Formula  System  Theory  CBM depth below vacuum [eV]
PtSe2  two-dimensional crystal  r2SCAN  4.46